Calculated properties

Task: estimate the r²SCAN+rVV10 result for a free-standing (101) film of 8 cation layers cut from polar orthorhombic (Pca21) HfO2 (polar axis c, 1×2 cell, with 1 × (O²⁻ added on the positive face and O²⁻ taken off on the negative face) per 73 Å² cell) (remark: not checked against measurements).
Answer: longitudinal surface stress along the 5.01 Å edge of the surface cell (negative if compressive) -1.63 N/m, transverse surface stress (90° to the 5.01 Å cell axis, tensile > 0) 4.21 N/m and absolute in-plane shear surface stress parallel to the 5.01 Å cell edge 0.59 N/m